Computed values

When Hf2KLaO6 [P4/mmm] is calculated with PBE (remark: doubtful: it includes the strain energy of another functional's geometry), the formation energy is -3.33 eV/atom.
When Ba2HfNbO6 [P4/mmm] is calculated with PBE, the formation energy is -3.11 eV/atom.
When Fe4Ni2Pt [R-3m] is calculated with PET-OMat-S (machine-learned potential), the formation energy is 0.01 eV/atom.
When Ba2ZrSnO6 [Fm-3m] is calculated with LAK (remark: doubtful: it includes the strain energy of another functional's geometry), the formation energy is -3.13 eV/atom.
We ran r2SCAN on BiLiO2 [P4mm] (remark: doubtful: it includes the strain energy of another functional's geometry) and found that its formation energy is -1.49 eV/atom.
We ran SevenNet-l3i5 (machine-learned potential) on CuGaO2 [P4mm] (remark: doubtful: it includes the strain energy of another functional's geometry) and found that its formation energy is -0.78 eV/atom.
We ran PBE on CaGa2LiNi2 [Cmcm] and found that its formation energy is -0.40 eV/atom.
When Ca4Fe7Mn2O17 [P1] is calculated with PBE+U, the formation energy is -2.18 eV/atom.
When Ba2GeO6Zr [Amm2] is calculated with LDA (remark: doubtful: it includes the strain energy of another functional's geometry), the formation energy is -3.17 eV/atom.
We ran r2SCAN+rVV10 on Br6KNa2Sb [P4/m] (remark: doubtful: it includes the strain energy of another functional's geometry) and found that its formation energy is -1.37 eV/atom.
We ran PBEsol on HfO6PbSrTi [Pmm2] and found that its formation energy is -2.89 eV/atom.
When ZrSSe [P3m1] is calculated with LDA, the formation energy is -1.61 eV/atom.